First-principles data

Within RPBE + harmonic transition-state theory on rescaled r²SCAN geometries and vibrations, P_i diffusion in dinickel silicide (space group Pnma) (in its stable configuration P displaces Si and occupies its site, along [010], where diffusion is fastest) (remark: not checked against measurements; the lowest interstitial has a host atom off its site, which may take a high barrier to reach; in the undisturbed crystal it would dissolve less, bind to vacancies more strongly and perhaps move faster; the small cell strains the saddle, raising its energy; most of the impurity would be trapped at vacancies, so a measured diffusivity would be lower; reaching this path from the most stable site may cost more) is found to have a base-10 logarithm of the diffusivity D (m²/s) at 100 °C of -14.4, a base-10 logarithm of the diffusivity D (m²/s) at 400 °C of -10.6, a base-10 logarithm of the diffusivity D (m²/s) at 800 °C of -8.9, an effective activation energy of diffusivity, −kB d(ln D)/d(1/T), at 400 °C of 0.63 eV and a log10 of the diffusion pre-exponential factor D0 (m²/s) at 400 °C of -5.9.